First-principles data

| crystal | symmetry | system | functional | remark | result |
|---|---|---|---|---|---|
| zinc-blende GaAs | F-43m | Ir on Ga's site, charge +1, spin 1/2, about C3v symmetry | r²SCAN on HSE06 geometries | sensitive to the k-mesh | spin population summed over all As atoms 0.38 electrons; spin population summed over all Ga atoms 0.21 electrons; spin population summed over all Ir atoms 0.41 electrons |
| a single Na adatom on monolayer 1T-ZrS2 | - | - | transition-state theory on PBEsol with r²SCAN+rVV10's prefactor | the same calculation in r2SCAN+rVV10 missed its lab check on barriers; only a scale, as the barrier is under 3 kT | Γ_hop per path in the easiest direction at 400 °C 2.8e+11 s⁻¹ |